Simulation summary

At the r²SCAN+rVV10//rev-vdW-DF2 level, the surface reaction CH2C(O)CHCO_ads → CH2C(CH)O_ads + CO_ads over Ru(0001) (remark: not checked against measurements) shows a reaction energy (each species adsorbed separately) of -0.09 eV.

At the r²SCAN+rVV10//rev-vdW-DF2 level, the surface reaction CH2CO_ads → CH2_ads + CO_ads over Mo(110) (remark: not checked against measurements) shows a reaction energy (each species adsorbed separately) of -0.12 eV.

At the r²SCAN+rVV10 level, the etch step (*O)3SiF + HF(g) + H2O(g) → (*O)2SiF2 + *OH + H2O(g) (HF breaking the Si-O back bond, with H2O as the proton's relay) on amorphous SiO2 surface with 1.4 free OH/nm² (1.45 nm² slab cell, reaction at the Si with starting bonds of 1.58 Å to F and 1.62, 1.64 and 1.66 Å to O, of which the 1.66 Å one is cleaved) (remark: not checked against measurements; one patch of a glass that a learned potential made; one site of one small amorphous model; other bonds change too; the surface is metastable, as it has a lower form) shows a reaction energy (from the separated reactants to the separated products) of -1.96 eV and a desorption energy of the gaseous product of 0.54 eV.